DFT results

formula & symmetry & system & theory & remark & result & expt. \\
\hline
GeMoSi$_3$Zr & Amm2 & - & DFT (PBEsol) & - & energy of formation -0.42 eV/atom & - \\
Sc2Ge2Se5 & P-3m1 & - & DFT-LDA & doubtful: it includes the strain energy of another functional's geometry & energy of formation -1.01 eV/atom & - \\
PbPt2S2Te & P-4m2 & - & DFT (PBE) & doubtful & density of states within about 0.4 eV of the Fermi level 0.268 states/eV per atom & - \\
Na$_2$CO$_3$ (disodium carbonate) & C2/m & +1.5% (001) biaxial strain, out-of-plane dimension fixed & DFT (PBE) & doubtful & hole mass (harmonic mean over directions) 3.320 m_e & - \\
RuCuAl4 & P4/nmm & +2% biaxial strain in the (001) plane & PET-OMat-S (machine-learned potential) & - & volume 16.8 Å³/atom & - \\
K$_2$S (dipotassium monosulfide) & P6$_3$/mmc & - & DFT (PBEsol) & - & lattice constant a 5.204 Å; density 2.229 g/cm³; mean distance to the nearest neighbour 3.162 Å & K2S (Fm-3m): density = 1805 kg/m³ (287 K) \\
Al$_4$Mo$_2$NiRh & R-3m & 8 GPa & DFT (PBE) & - & volume 13.5 Å³/atom & - \\
CdZnS2 & R3m & - & WC & - & volume 22.2 Å³/atom & - \\
GaSeTeTl & P4mm & 2 GPa & DFT (PBEsol) & - & density of states within about 0.2 eV of the Fermi level 0.441 states/eV per atom & - \\
In7Sn & P-6m2 & - & DFT (PBE) & - & volume 27.9 Å³/atom & - \\
AlB2-type NbB2 & P6/mmm & - & PET-OMat-S (machine-learned potential) & - & elastic constant C44 214.6 GPa; Poisson's ratio (Hill average) 0.193; longitudinal speed of sound in a polycrystal 8.871 km/s; transverse speed of sound in a polycrystal 5.471 km/s; elastic Debye temperature 853.0 K & Debye temperature = 606 K (calorimetric, low-temperature heat capacity) \\
L11 CuPt & - & - & WC & - & volume 13.4 Å³/atom & - \\